DFT results

crystal & space group & theory & result & measured \\
\hline
zinc selenide (ZnSe) & P4_2/mnm & r²SCAN & mass per unit volume 5.01 g cm⁻³; E_coh per atom 2.80 eV/atom & ZnSe (F-43m): cohesive energy = 2.58 eV per atom (printed per chemical bond, four bonds per atom pair); ZnSe (phase not stated): density = 5.28 g/cm³ (4 K) \\
LiAgBeSiTe4 & I-4 & r2SCAN+rVV10 & mass per unit volume 5.05 g cm⁻³; energy relative to the most stable decomposition products 7 meV atom⁻¹; E_coh per atom 3.32 eV/atom & - \\
Al2Ge4O11 & P-1 & r2SCAN+D4 & mass per unit volume 3.77 g cm⁻³; energy relative to the most stable decomposition products 99 meV atom⁻¹ & - \\
MgGe2B12 & Imma & r2SCAN+rVV10 & mass per unit volume 3.47 g cm⁻³; energy relative to the most stable decomposition products 83 meV atom⁻¹; E_coh per atom 5.72 eV/atom & - \\
La2NiOs3 & R-3m & r²SCAN & mass per unit volume 13.51 g cm⁻³; energy relative to the most stable decomposition products 1 meV atom⁻¹; E_coh per atom 6.30 eV/atom; electronic density of states at the Fermi level N(E_F) 0.45 per eV per atom & - \\
Ga9As8N & P1 & r2SCAN+rVV10 & mass per unit volume 5.47 g cm⁻³; energy relative to the most stable decomposition products 84 meV atom⁻¹; E_coh per atom 3.53 eV/atom & - \\
Sr4TiMo3O12 & P4/mmm & r²SCAN & mass per unit volume 5.85 g cm⁻³; energy relative to the most stable decomposition products 0 meV atom⁻¹; E_coh per atom 5.99 eV/atom; electronic density of states at the Fermi level N(E_F) 0.14 per eV per atom & - \\
CsSbAs & I-4 & r2SCAN+rVV10 & mass per unit volume 4.27 g cm⁻³; energy relative to the most stable decomposition products 46 meV atom⁻¹; E_coh per atom 2.65 eV/atom & - \\